Computed values

| Formula | Space group | Case | Theory | Distance from the B atom to its nearest neighbour, Si (charge -3) [Å] | Displacement of the B atom from the lattice site (charge -3) [Å] |
|---|---|---|---|---|---|
| zirconium silicate (ZrSiO4) | I41/amd | boron atom occupying an oxygen lattice site (BO) | DD-RSH-CAM | 1.79 | 0.16 |